Simulation summary

compound & system & theory & remark & maximum cross-section σ_max of the 1st of 3 O K-edge absorption peaks [Mb] & σ_abs at O K-edge peak 2 of 3 [Mb] & σ_peak (O K-edge XAS, peak 3 of 3) [Mb] \\
\hline
glassy InGaZnO4 & O atom (neighbours Zn at 1.93 Å (which has 5 O), Zn at 1.99 Å (4 O), In at 2.09 Å (6 O), Zn at 2.33 Å (5 O)), quenched, defect-free, sample ID 5, 1 eV broadening applied, energy calibrant: measured ZnO peak & LAK with a full core hole on r²SCAN geometries & not checked against measurements; a learned potential made the glass & 1.02 & 0.73 & 0.45 \\